First-principles data

Task: estimate the PBEsol result for Mg-doped wurtzite ZnO with Mg on 66.7% of cation sites ((0001) film, equibiaxial strain +1%, one SQS realization (Mg<sub>32</sub>Zn<sub>16</sub>O<sub>48</sub>), single polarization domain) (remark: not checked against measurements).
Answer: stress-form piezoelectric constant (e33) 1.87 C/m2, stress-form piezoelectric constant (e31) -0.64 C/m2, stress-form piezoelectric constant (e15) -0.38 C/m2 and piezoelectric modulus e<sub>31</sub>,f of a laterally clamped film -2.05 C/m2

Task: estimate the r2SCAN+rVV10//rev-vdW-DF2 result for the reaction CH3O* → CH3* + O* on Sc/Si-terminated ScSi(010) (axes c < a < b) (remark: the same calculation in rev-vdW-DF2 missed its lab check).
Answer: transition-state energy relative to the adsorbed reactant 1.69 eV

Task: estimate the LAK on r2SCAN geometries result for an O atom (bonded to 3 Ga; 2.92 Å from the defect) at interstitial H (charge -1; as H on metal; nearest metals Ga at 1.7 Å, Ga at 1.8 Å, Ga at 2.6 Å, Ga at 3.2 Å and Ga at 3.4 Å) in amorphous Ga2O3 (remark: such values missed their lab check; a learned potential made the glass; usually not the lowest form at this charge).
Answer: ¹⁷O C_Q 6.18 MHz

Q: What does LAK on r2SCAN geometries give for an O atom (bonded to 1 In, 1 Ga and 1 Zn; 3.58 Å from the defect) at an O vacancy (charge 0; the missing O was bonded to 2 In and 2 Ga; nearest metals Ga at 1.7 Å, In at 1.8 Å, In at 2.4 Å, Ga at 2.5 Å and In at 3.3 Å) in amorphous InGaZnO4 of low density (5.53 g/cm³) (remark: such values missed their lab check; a learned potential made the glass)?
A: The ¹⁷O C_Q is 4.69 MHz.

Q: What does HSE06//r2SCAN+rVV10 give for Si(111), with one H on each top Si atom, after replacing 2.6 H per nm² by Cl (1.15 nm² cell) (remark: r2SCAN+rVV10 missed its lab check on level shifts)?
A: The highest occupied energy level of the slab with respect to vacuum is -5.75 eV and the slab E<sub>C</sub> relative to the vacuum level is -4.05 eV.

Q: What does one-shot HSE06 on r2SCAN+rVV10 orbitals and geometries give for a free-standing (101) film of 5 cation layers cut from tetragonal (P42/nmc) HfO2 (indexed on a 3.6 × 3.6 × 5.2 Å cell, with 1 × (O replaced by 2 F) on each face per 45 Å² cell) (remark: not checked against measurements; it may have no barrier to the lower form; only metastable)?
A: The E<sub>surf</sub> (mean of both faces, relative to the crystal and free HF and H2O at 0 K) is 0.31 J/m2, the energy measured from bulk monoclinic (P21/c) and reservoirs of free HF and H<sub>2</sub>O at 0 K is 242.5 meV per cation, the reaction energy relative to the bare film per O replaced by 2 F, consuming HF and releasing H<sub>2</sub>O (negative if favorable) is -2.486 eV and the IP − IP_bare (each from the bulk valence band edge and averaged over both faces) is 0.77 eV.

Q: What does rev-vdW-DF2 give for SiH(NMe2)3 adsorbed on bare Pt(111) (intact molecule, surface coverage 0.94 nm^-2) (remark: at best metastable, as a reacted form is lower in r2SCAN+rVV10)?
A: The shortest H(adsorbate)-Pt(surface) bond length is 1.68 angstrom.

Q: What does HSE06 give for Zn replacing Si in sinoite (Si<sub>2</sub>N<sub>2</sub>O) (charge -1, spin 1/2, about C1 symmetry, nucleus: Si with 1 O at 1.62 Å and 3 N at 1.71 to 1.73 Å, 1.73 Å from the atom with the most spin, the lower in isotropic coupling's size of 2 such) (remark: the isotropic part lacks core polarization)?
A: The smallest-magnitude principal value of the ²⁹Si hyperfine tensor is 27.2 MHz, the ²⁹Si hyperfine parameter A<sub>2</sub> (principal values ordered by magnitude) is 27.7 MHz and the largest-magnitude principal value of the ²⁹Si hyperfine tensor is 28.4 MHz.

Q: What does LAK + Boltzmann transport with a constant mean free path give for Heusler ScPd<sub>2</sub>In (structure optimized with r2SCAN) (remark: not checked against measurements; the lattice has imaginary phonons at 295 K in one or more functionals)?
A: The orbital magnetoresistance with the field perpendicular to the current (three-axis average, field × mean free path = 100 T nm) is 0.90 %, the orbital magnetoresistance with the field perpendicular to the current (three-axis average, field × mean free path = 1000 T nm) is 27 %, the longitudinal Lorentz-force magnetoresistance Δρ/ρ<sub>0</sub> (three-axis mean, B × mean free path = 100 T nm) is 0.30 % and the longitudinal Lorentz-force magnetoresistance Δρ/ρ<sub>0</sub> (three-axis mean, B × mean free path = 1000 T nm) is 8.4 %.

Q: What does harmonic transition-state theory on optB88-vdW//rev-vdW-DF2 give for the elementary step CH<sub>2</sub>CHCO* + * → CH<sub>2</sub>CCO* + H* on Rh(111) (remark: the same calculation in rev-vdW-DF2 missed its lab check on barriers)?
A: The decadic logarithm of the forward rate coefficient in s⁻¹ at 200 °C is 5.7, the decadic logarithm of the forward rate coefficient in s⁻¹ at 300 °C is 7.2, the decadic logarithm of the forward rate coefficient in s⁻¹ at 400 °C is 8.3 and the log₁₀(k_−1/s⁻¹), reverse step, per site with θ = 1 for each reacting adsorbate, T = 300 °C is 7.5.

Q: What does PBE0-D3(BJ)//ωB97X-D3(BJ) give for gaseous TaEt⁻ (quartet, anion of: ethyltantalum) (remark: the doublet is spin-contaminated, so the true gap may differ much)?
A: The electronic energy difference E(doublet) − E(quartet) is 0.48 eV.

Task: estimate the scalar-relativistic r2SCAN result for an isolated pair of neutral Fe and Ga atoms (lowest electronic state found, positive if the Ga end is positive).
Answer: electric dipole moment at an internuclear distance of 0.25 Å -0.19 D, electric dipole moment at an internuclear distance of 0.3 Å 0.03 D, electric dipole moment at an internuclear distance of 0.35 Å -0.57 D, electric dipole moment at an internuclear distance of 0.4 Å -1.07 D, electric dipole moment at an internuclear distance of 0.45 Å -1.32 D and electric dipole moment at an internuclear distance of 0.5 Å -1.37 D

Task: estimate the r2SCAN+rVV10 result for the etch step (*O)Si(OH)3 + H2O(g) → *OH + Si(OH)4(g) (H2O breaking the last Si-O back bond, with a neighbouring group of the surface as the proton's relay; once the site has reacted with 1 H2O) on geminal-silanol-terminated α-quartz SiO<sub>2</sub>(0001) (9.7 OH nm⁻²) (cell area 1.44 nm²) (remark: charges from the smooth valence density).
Answer: atoms-in-molecules charge on the reacting silicon atom in the transition structure 3.23 e

Task: estimate the transition-state theory on optB88-vdW//r2SCAN+rVV10 result for HfCl4 adsorbed on a full inhibitor layer of butanal (bound by butanal + H* → C4H9O*; 3.0 per nm²), less one molecule per cell, on hydroxylated m-ZrO<sub>2</sub>(-111) with 4.5 bridging OH/nm² (surface cell area 1.33 nm²) (remark: not checked against measurements; with estimated vibrations).
Answer: molecular desorption activation energy from the local Arrhenius slope at 250 °C 2.58 eV, log10 of the molecular desorption rate constant in s⁻¹ at 150 °C -13.5, log10 of the molecular desorption rate constant in s⁻¹ at 250 °C -7.6 and log10 of the molecular desorption rate constant in s⁻¹ at 350 °C -3.6

Task: estimate the ωB97M-V/SMD//B3LYP-D4 result for H<sub>3</sub>O⁺-mediated Ge–O bond hydrolysis in GeCl<sub>2</sub>(OH)–OGeH<sub>3</sub> (GeO<sub>2</sub> cluster model) in aqueous solution (3 extra explicit H2O, [etchant] = 1 M, associative pathway) (remark: this method missed its lab check).
Answer: electronic energy of the pre-reaction complex with respect to the separated reactants -37.8 kJ mol⁻¹, E<sub>el</sub>(TS1, Ge-O formation) − E<sub>el</sub>(separated reactants) -21.5 kJ mol⁻¹, ΔE<sub>elec</sub> of the first intermediate (adduct) vs. separated reactants -27.0 kJ mol⁻¹, electronic energy of the second saddle point (H transfer) relative to the separated-reactant asymptote -20.0 kJ mol⁻¹, electronic energy of the second intermediate (adduct) relative to the isolated reactants -20.9 kJ mol⁻¹ and ΔE<sub>el</sub> of the H-transfer transition state TS3 vs. separated reactants -17.7 kJ mol⁻¹

Task: estimate the r²SCAN result for H migration by the interstitial mechanism in Au [Fm-3m] (at the highest saddle for diffusion in three dimensions, H next to 4 Au) (remark: rough, from a coarse k-mesh).
Answer: relaxation volume 3.1 Å³

Task: estimate the ωB97M-V//ωB97X-D3(BJ) result for the gas-phase ion-pair formation e⁻ + MoF2(OH) → MoF2⁺ + OH⁻ + e⁻ (remark: not checked against measurements).
Answer: thermodynamic energy threshold E<sub>thr</sub> at 0 K 11.39 eV

Task: estimate the rev-vdW-DF2 result for the reaction Ti(N(CH3)2)Cp(NH)* → Ti(HN(CH3)2)CpN* on N/Ti-terminated TiN(100) (remark: further bonds break past the saddle).
Answer: stretched N-H bond length in the TS geometry (bond breaking) 1.46 angstrom, forming N-H bond distance at the TS 1.27 angstrom, magnitude of the imaginary frequency at the transition state in the rigid-slab approximation 1207 cm-1, q<sub>Bader</sub>(ads) at the TS -0.39 e and E<sub>ZPE</sub>(TS) − E<sub>ZPE</sub>(IS) -0.10 eV

Q: What does TASK on r2SCAN geometries give for Te-substituted InP (F-43m, 3.12% Te occupancy on the P site, 6.1×10²⁰ cm⁻³) (periodically repeated neutral impurity, at the pure host's r2SCAN+rVV10 lattice constants, SOC not included) (remark: not checked against measurements; the sampled k-points may miss some valleys)?
A: The E<sub>F</sub> relative to the CB edge is 0.735 eV.

Q: What does PBE0-D3(BJ) give for the gas-phase reaction GaH(NMe2)2 → GaH(NMe2) + NMe2?
A: The Ga-N bond distance to the departing ligand in the reactant complex is 1.815 angstrom, the summed Wiberg-Mayer bond order to the departing ligand is 0.98, the compliance-based force constant of the bond that breaks is 363 N/m, the Σq_Bader over the atoms of the leaving ligand, reactant state is -0.55 e and the electronic dissociation energy to frozen fragments is 317 kJ mol⁻¹.

Task: estimate the rev-vdW-DF2//r2SCAN+rVV10 result for the reaction Ru(tmm)(CO)3 → Ru(tmm)(CO)2* + CO* (Ru(tmm)(CO)3 = tricarbonyl(trimethylenemethane)ruthenium) at a full inhibitor layer of butylamine (bound by BuNH2 → C4H10N* + ½ H2; 2.5 per nm²), less one molecule per cell, on clean (0001) surface of ruthenium (surface cell area 1.57 nm²) (remark: not checked against measurements).
Answer: transition-state level, with the zero of energy at the separated reactants -3.27 eV, energy barrier with respect to the adsorbed state 0.12 eV, E<sub>TS</sub>(inhibited) − E<sub>TS</sub>(uninhibited), each at its best site 0.07 eV and reaction energy from the separated reactants to the adsorbed products -3.56 eV

Task: estimate the r²SCAN result for the 36 Ga atoms in amorphous In-Ga oxide (In:Ga = 1:1) (defect-free, quenched sample 1) (remark: not checked against measurements; a learned potential made the glass).
Answer: mean initial-state Ga 1s BE shift of the 21 atoms with 4 O nearest neighbors (vs. the overall Ga mean) 0.05 eV and mean initial-state Ga 1s BE shift of the 13 atoms with 5 O nearest neighbors (vs. the overall Ga mean) -0.05 eV

Task: estimate the r2SCAN+rVV10//rev-vdW-DF2 result for the elementary step HCOOH* → HCOO* + H* on Cl-covered Mo(110) with 5.3 preadsorbed Cl atoms per nm² (supercell area of 1.12 nm²) (remark: not checked against measurements; the layer rearranges into a higher form than its reference, and a lower one may exist).
Answer: reaction energy at infinite separation of the adsorbed species -1.38 eV

Task: estimate the r2SCAN+rVV10 result for initially clean bixbyite Y<sub>2</sub>O<sub>3</sub>(111) after adsorption of 3.1 HF/nm² (1.94 nm² supercell).
Answer: vacuum-referenced VBM of the slab's upper half -5.57 eV and local LUMO energy in the slab's upper half (vacuum level as zero) -1.11 eV